First-principles data

LDA run on tetragonal Al4NiPtRu2 (110) surface (#99), 10.6 Å thick film finished: work function = 5.07 eV
HSE06 run on BaInO3 (Pm-3m), Hg substituting for In, 1 in 7 finished: density of states within about 0.4 eV of the Fermi level = 0.482 states/eV per atom
r2SCAN run on trigonal Bi2Cl9Cs3 (#150), Cd incorporated on the Bi sublattice, site fraction 1/4 (remark: doubtful: the moment doesn't fit the electron count, so bands are partly filled on this k-mesh) finished: net spin moment of the cell = 0.555 μB, largest spin moment on one atom = 0.059 μB
r2SCAN run on rhombohedral Mg2Pb3S3Se2 (#160) finished: hole mass (harmonic mean over directions) = 0.264 m_e
r2SCAN run on MnMoO6Te, neutral Mn vacancy in a sheet, 36 atoms per supercell finished: net spin moment of the cell = 13 μB, largest spin moment on one atom = 4.215 μB
HSE06 run on enargite-type Cu3S4Sb, Cr incorporated on the Sb sublattice, site fraction 1/4 finished: density of states within about 0.4 eV of the Fermi level = 0.262 states/eV per atom, spin polarisation near the Fermi level = 23.79 %, net spin moment of the cell = 1.331 μB, largest spin moment on one atom = 2.444 μB
PBEsol run on trigonal Al3Rh2 (#164) finished: volume = 15.2 Å³/atom
r2SCAN run on Mg2ZrRh (P4mm), (110) surface, 9.2 Å film finished: work function = 3.87 eV
HSE06 run on orthorhombic In3N2P (#36), Mg incorporated on the In sublattice (site 3 of 3), site fraction 1/12 (remark: doubtful: it includes the strain energy of another functional's geometry) finished: substitution energy = -0.45 eV
HSE06 run on tetragonal Au4Ti (101) surface (#87), 10.1 Å thick film (remark: doubtful: it includes the strain energy of another functional's geometry) finished: surface energy = 1.57 J/m2
Stillinger-Weber (force field) run on trigonal CdSe4Te2Zn5 (#157) finished: elastic constant C44 = 29.18 GPa, Poisson's ratio (Hill average) = 0.300, longitudinal speed of sound in a polycrystal = 4.542 km/s, transverse speed of sound in a polycrystal = 2.428 km/s, elastic Debye temperature = 274.2 K
PBEsol run on orthorhombic Ca4GeO8Si (#65) (remark: doubtful) finished: hole mass (harmonic mean over directions) = 1.264 m_e
HSE06+D3(BJ) run on hexagonal Mo3Se8W (#187), Sb incorporated on the W sublattice, site fraction 1/4 (remark: doubtful: it includes the strain energy of another functional's geometry) finished: substitution energy = 5.41 eV
PBEsol run on rhombohedral In2SeTe (#166), P incorporated on the Se sublattice, site fraction 1/7 finished: substitution energy = 0.58 eV
r2SCAN run on tetragonal Al4Mo (100) surface (#87), 16.4 Å thick film finished: mean distance to the nearest neighbour = 2.658 Å, distance between the film's outermost nuclei = 15.74 Å, shortest distance between two atoms = 2.618 Å
r2SCAN run on monoclinic As2Mo (#12) finished: density of states within about 0.4 eV of the Fermi level = 0.363 states/eV per atom
TM run on V2O3 (R-3), Ti substituting for V (site 2 of 3), 6.25% Ti (remark: doubtful) finished: largest spin moment on one atom = 1.656 μB
TM run on orthorhombic MoO4Sr2 (#69) finished: density of states within about 0.4 eV of the Fermi level = 0.380 states/eV per atom
BLYP run on cubic Al3Ti (111) surface, 4.6 Å thick film (remark: doubtful: it includes the strain energy of another functional's geometry) finished: surface energy = 0.71 J/m2
HSE06 run on tetragonal AlCoCuTa (#99), Fe incorporated on the Co sublattice, site fraction 1/8 finished: density of states within about 0.4 eV of the Fermi level = 0.401 states/eV per atom
PBEsol run on orthorhombic Co3Ga2Ge2 (#71) finished: density of states within about 0.4 eV of the Fermi level = 0.567 states/eV per atom, shear modulus (Hill average) = 72.91 GPa, Young's modulus (Hill average) = 190.1 GPa, Poisson's ratio (Hill average) = 0.303
r2SCAN+SOC run on rhombohedral Ag6Cu (10-11) surface (#148), 14.2 Å thick film (remark: doubtful: it includes the strain energy of another functional's geometry) finished: surface energy = 1.14 J/m2
PBEsol run on triclinic Cu10ISn5Te14 (#1) (remark: doubtful: the average over energy may be far from the value at the Fermi level itself, and can even change the other way) finished: density of states within about 0.4 eV of the Fermi level = 0.292 states/eV per atom
LDA run on HfSn2S6 (P-3m1) finished: calculated widest gap near the Fermi level = 0.997 eV, calculated gap between filled and empty levels = 0.997 eV
HSE06 run on rhombohedral FeHf2LiO6 (#146) finished: density = 7.524 g/cm³, mean distance to the nearest neighbour = 2.021 Å, lattice constant a = 5.314 Å, mean distance from Hf to its 3 nearest neighbours = 2.025 Å
PBEsol run on cubic CuTi3 (#221), W incorporated on the Ti sublattice, site fraction 1/24 finished: substitution energy = 0.09 eV
MACE-MPA-0+D3(BJ) (machine-learned potential) run on monoclinic OSSb2Se (#12), nanosheet, 2L finished: cleavage energy = 0.52 J/m2
TASK run on As2Mg2Y, (11-20) surface slab, ca. 11 Å thick, in the ordered crystal's own setting, outermost Mg sites occupied by Al finished: density of states within about 0.2 eV of the Fermi level = 0.196 states/eV per atom
PBEsol run on orthorhombic AlCl4Cs (100) surface (#62), 5.8 Å thick film finished: ionization energy = 7.50 eV
PBEsol run on trigonal La2Lu3O9Y (#156), neutral Lu on the La site (site 2 of 2), vs. pure elements, 60 atoms/cell (remark: doubtful: a reported test of magnetic order or of stability may not show what is said of it) finished: defect formation energy = -0.72 eV
r2SCAN run on Ti2TaNbN4 (I4/mmm), (100) surface, 8.6 Å film finished: density of states within about 0.2 eV of the Fermi level = 0.466 states/eV per atom
r2SCAN run on tetragonal Fe2Ni9Rh (#123) finished: density of states within about 0.4 eV of the Fermi level = 0.846 states/eV per atom, spin polarisation near the Fermi level = -63.58 %, largest spin moment on one atom = 3.135 μB